Computed values

With optPBE-vdW, we obtain for Pb2Sn2S3Se (space group R-3m) (-4.5% uniaxial strain along [0001]) a volume of 26.8 Å³/atom.
With r2SCAN meta-GGA, we obtain for ZnInGaS4 (space group I-4) (on the lattice of ZnInGaSe4) (remark: without LO-TO splitting) a highest zone-center phonon frequency of 311 cm-1.
With r2SCAN meta-GGA, we obtain for Ta2Ir (space group I4/mmm) (on the lattice of Zr2Ir) a resistivity times mean free path, ρλ (in the basal plane) of 7.522 10⁻¹⁶ Ω m² and a resistivity times mean free path, ρλ (along c) of 10.95 10⁻¹⁶ Ω m².
Calculations on Na2LiTaO4 (space group Cm) with r2SCAN meta-GGA yield a formation energy of -2.49 eV/atom.
With PBEsol+SOC, we obtain for TiNbVW (space group F-43m) (+0.75% biaxial strain parallel to (001)) a density of states within about 0.2 eV of the Fermi level of 1.694 states/eV per atom and a mean Fermi velocity of 3.703 10⁵ m/s.
With DFT (PBEsol), we obtain for VZn2 (space group P6/mmm) (remark: not the ground state; doubtful) a density of states within about 0.2 eV of the Fermi level of 0.814 states/eV per atom, a mean Fermi velocity of 2.014 10⁵ m/s, a shear modulus (Hill average) of 94.44 GPa, a Young's modulus (Hill average) of 232.1 GPa, an elastic constant C11 of 274.2 GPa and an elastic constant C12 of 98.51 GPa.
Calculations on CsNaMg2Sb2 (space group P4mm) with PET-OMat-S (machine-learned potential) yield a lowest optical phonon at the zone centre (negative if imaginary) of 49.99 cm⁻¹, a mean lattice thermal conductivity at 300 K of 1.072 W/(m K), a lattice thermal conductivity across the c axis at 300 K of 1.414 W/(m K), a lattice thermal conductivity along the c axis at 300 K of 0.388 W/(m K) and a mean lattice thermal conductivity at 300 K with a single isotope of each element of 1.081 W/(m K).
Calculations on MgZn2O3 (space group P31m) with PET-OMAD-S (machine-learned potential) yield a mean lattice thermal conductivity at 300 K of 23.96 W/(m K), a lattice thermal conductivity across the c axis at 300 K of 23.22 W/(m K), a lattice thermal conductivity along the c axis at 300 K of 25.43 W/(m K) and a mean lattice thermal conductivity at 300 K with a single isotope of each element of 25.61 W/(m K).
Calculations on CuGePO (space group R3m) with DFT (PBEsol) yield a volume of 15.5 Å³/atom.
With DFT (PBEsol), we obtain for In3GaTeS3 (space group Pm) (+1.5% biaxial strain in the (001) plane) (remark: without LO-TO splitting) a highest zone-center phonon frequency of 325 cm-1.
With AM05, we obtain for NbWIr2 (space group Pmmm) a density of states within about 0.2 eV of the Fermi level of 0.682 states/eV per atom and a mean Fermi velocity of 5.904 10⁵ m/s.
Calculations on AgSn5 (space group Cmmm) with HSE06 hybrid DFT (remark: doubtful: it relaxed to a cell whose proportions differ from the given one's by over 8%) yield a formation energy of 0.17 eV/atom.
With HSE06 hybrid DFT, we obtain for BaSrRhNiO6 (space group F-43m) a volume of 12.4 Å³/atom.
Calculations on Mg5CdS3Se3 (space group Pmm2) with PBEsol+D3(BJ) yield a volume of 18.5 Å³/atom.
Calculations on NbZn2Mg (space group P4/mmm) with r2SCAN meta-GGA yield a resistivity times mean free path, ρλ (in the basal plane) of 15.59 10⁻¹⁶ Ω m² and a resistivity times mean free path, ρλ (along c) of 14.11 10⁻¹⁶ Ω m².
Calculations on Cs2HgClBr3 (space group Immm) with PET-MAD-S 1.6 (machine-learned potential) yield a volume of 39.3 Å³/atom.
With SG4, we obtain for LaIrAl6 (space group P4/mmm) a volume of 19.1 Å³/atom.
With r2SCAN+rVV10, we obtain for Zn4TaNbN6 (space group C2) a computed smallest direct gap of 2.218 eV.
With r2SCAN+rVV10, we obtain for Mn2Ga2S5 (space group P-3m1) (remark: not the ground state) a largest spin moment on one atom of 4.474 μB.
With TASK, we obtain for Ag2Al2TeSe3 (space group C2) a computed smallest direct gap of 2.644 eV.
Calculations on CuAgCd2Ga2Se6 (space group P1) with WC yield a computed band gap of 0.00 eV.
Calculations on Co2N (space group Pnnm) (+2.4% biaxial strain in the (001) plane, other dimensions held) with PET-OMAD-S (machine-learned potential) yield a lowest optical phonon at the zone centre (negative if imaginary) of 159.6 cm⁻¹.
Calculations on Ca2ScO3 (space group Immm) with HSE06 hybrid DFT yield a lowest optical phonon at the zone centre (negative if imaginary) of 203.2 cm⁻¹.
With SevenNet-l3i5 (machine-learned potential), we obtain for MoW3O8 (space group Pm-3m) an elastic Debye temperature of 357.0 K.